Computed values

| Crystal | Space group | Case | Functional | Remark | Result |
|---|---|---|---|---|---|
| Ru2Si | Pnma | 0.2 at.% excess Ru | r2SCAN + transition-state theory with r2SCAN vibrations | this method missed its lab check on diffusion in compounds; a lower path may exist | -d ln D/d(1/kBT) at 300 °C, D being the net-transport (not tracer) diffusivity of Si along a 4.64 eV; log10 of the mass-transport (non-tracer) diffusion coefficient of Si along the a axis in cm²/s at 100 °C -59.9; log10 of the mass-transport (non-tracer) diffusion coefficient of Si along the a axis in cm²/s at 300 °C -38.5; log10 of the mass-transport (non-tracer) diffusion coefficient of Si along the a axis in cm²/s at 400 °C -32.5; D0 of Si along the a axis for net transport (not tracer diffusion) 200 cm²/s; activation volume for net-transport (non-tracer) diffusion of Si along the a axis 0.53 atomic volumes |
| aqueous conversion of [Cu(CH3O3S)(H2O)5]⁺ (octahedral, doublet, ligand bound by 1 sulfuryl O) to [Cu(CH3O3S)(H2O)4]⁺ (square pyramidal, doublet, ligand bound by 1 sulfuryl O) | - | balanced by liquid water; ligand, in any protonation state: methanesulfonate | LC-ωPBE-D3(BJ)/SMD//B3LYP-D4 with no outer waters | not checked against measurements | ΔG⦵ at 25 °C -3.6 kJ/mol |
| Cl substituting for Ni at the (110) twin boundary in MnP-type NiSi | - | substituting for Ni 2.6 Å from the boundary plane, one solute atom per 0.68 nm² | DFT-r2SCAN | not checked against measurements; the solute relaxes over 1 Å off that site | ΔE_seg from a substitutional site in bulk NiSi (negative = attractive) -0.55 eV |
| Cu | Fm-3m | cleavage through a sheet of Bi on Cu sites in the (111) plane, 4.52 Bi per nm² or 1 per 4 primitive cells of the plane, neutral cell, cut between atomic planes 2.06 Å apart | RPBE on rescaled r2SCAN geometries | not checked against measurements; the guests by themselves already part the crystal | ideal work of separation to form two relaxed surfaces 0.545 J/m^2 |
| Br in place of one Si atom in the top plane of the Si-terminated NiSi2(111) surface | - | Br relaxes off the site | rev-vdW-DF2 | this method missed its lab check on pure metals; metastable, as the impurity lies lower away from the site | E_f(Br_Si) vs. HBr(g) − 0.5 H2(g) and solid Si -0.17 eV; seg. energy (ref. like site at depth 4.6 Å, negative favors this site) -3.27 eV |
| Ru adatom on free-standing 1H-MoSe2 monolayer with a Mo monovacancy | - | adsorbed state, 80-atom supercell of the sheet | HSE06+rVV10 on r2SCAN+rVV10 geometries | - | absolute HOMO level on the vacuum scale, atom side -5.26 eV; E_LUMO − E_vac (atom side) -4.09 eV |
| gaseous RhCp(CO)(PMe3)⁺ | - | doublet, cation of: carbonyl(cyclopentadienyl)(trimethylphosphine)rhodium | ωB97X-D3(BJ) | - | Hirshfeld atomic charge of Rh 0.30 e; Hirshfeld charge on the Cp ligand 0.20 e; net Hirshfeld charge on coordinated CO 0.05 e; Hirshfeld charge on the trimethylphosphine ligand 0.45 e; Hirshfeld spin density on Rh 0.62; Hirshfeld spin density on the cyclopentadienyl ligand 0.27 |
| H-terminated Si0.5Ge0.5(100)-(2×1) surface with one H per dimer atom | - | etch step (*Ge)(*Si)SiH2 + H(g) → (*Si)SiH3 + *Ge• (H• breaking the Si-Ge back bond, from the Si side; once the site has reacted with 1 H2), initial bond lengths of one Si at the site: Si–H 1.49 and 1.49 Å, Si–Si 2.35 Å, Si–Ge 2.39 Å, 1.22 nm² surface cell | r2SCAN+rVV10 | this method missed its lab check on barriers; no saddle was found; one random arrangement of the alloy; semilocal DFT tends to lower or remove radicals' barriers | activation barrier relative to the initial state 0.00 eV |
| amorphous InGaZnO4 | - | O atom (bonded to 2 Ga and 2 Zn; 2.75 Å from the defect) at interstitial H (charge -1; as H on metal; nearest metals Zn at 1.7 Å, Zn at 1.8 Å, Ga at 3.0 Å, Ga at 3.0 Å and Zn at 3.2 Å) | HSE06 on r2SCAN geometries | such values missed their lab check; a learned potential made the glass; usually not the lowest form at this charge | ¹⁷O QCC (C_Q) 1.93 MHz |
| gaseous RhCl(NH2) | - | name: amidochlororhodium | B2GP-PLYP-D3(BJ)//ωB97X-D3(BJ) | a ground state's spin is unsure | quartet–doublet electronic energy gap (EQ − ED) 0.04 eV |
| amorphous 1:2:1 indium-gallium-zinc oxide | - | Ga atom (neighbours O at 1.84, 1.85 and 1.88 Å; H at 1.56 Å; nearest metal Ga at 3.09 Å; 1.56 Å from the defect) at an O vacancy holding one H (charge -1; as H on metal; the missing O was bonded to 1 In, 1 Ga and 1 Zn; nearest metals Ga at 1.7 Å, In at 2.1 Å, Zn at 2.5 Å, Ga at 2.9 Å and Ga at 3.1 Å) | HSE06 ΔSCF on r2SCAN geometries | not checked against measurements; a learned potential made the glass; it may ionize in a larger cell; metals trap two of the electrons, and in HSE06 such forms are almost never as stable as charge +1; without the cell's charged background, about 0.2 eV higher per unit of positive charge | gallium 2p core-level binding energy minus its mean value in the film without defects -0.35 eV |
| CH3CCH2* → CH2CCH2* + H* on Al/Ir-terminated IrAl(110) | - | - | r2SCAN+rVV10//rev-vdW-DF2 | not checked against measurements | ΔE_rxn (species adsorbed separately) -0.04 eV |
| the product complex of the gas-phase reaction Si(OCH3)3(CH2CH2CH3) + Si(OH)(NH2)3 → Si(NH2)3(OSi(OCH3)2(CH2CH2CH3)) + CH3OH | - | singlet; second reactant: a molecular model of a silanol on nitride; surface modeled: silicon nitride | PW6B95-D3(BJ)//ωB97X-D3(BJ) | not checked against measurements | ΔH_298 with respect to the isolated reactants -58.8 kJ/mol |
| gas-phase dissociative ionization e⁻ + Ti(NH2)2(NMe2) → Ti(NH2)(NMe2) + NH2⁺ + 2 e⁻ | - | - | PBE0-D3(BJ)//ωB97X-D3(BJ) | not checked against measurements; a structure keeps a stray imaginary mode | 0 K thermochemical limit for the reaction 15.08 eV |
| Si | Fd-3m, no. 227 | Cr_i at the interstitial-type Frank partial, Burgers vector 1/3⟨111⟩, line along ⟨110⟩, fault plane (111), core structure: 5/7 ring, with every atom fourfold, one defect per 15.4 Å of line | DFT-r2SCAN | - | dNN(Cr) at the dislocation core, q = +1 2.55 Å; q_Löwdin(Cr) at the dislocation core, defect charge q = +1 0.78 e; Hirshfeld magnetic moment of Cr at the dislocation core in charge state +1 3.82 μ_B; distance r from the core center, most stable site, charge state +1 2.3 Å; excess Voronoi cell volume in the defect-free core at its preferred segregation site (charge state +1) 0.8 % |
| amorphous 3:1:1 indium-gallium-zinc oxide | - | O atom (bonded to 4 In; 2.91 Å from the defect) at an O vacancy holding one H (charge +1; as H on metal; the missing O was bonded to 3 In; nearest metals In at 2.1 Å, In at 2.1 Å, In at 2.1 Å, Ga at 3.5 Å and In at 3.8 Å) | LAK on r2SCAN geometries | such values missed their lab check; a learned potential made the glass | ¹⁷O QCC (C_Q) -1.41 MHz |